Calculated properties

GLLB-SC run on Ruddlesden-Popper strontium orthostannate (I4/mmm, No. 139), -2% biaxial strain in the (001) plane finished: hole effective mass mh* harmonically averaged over directions = 1.975 m0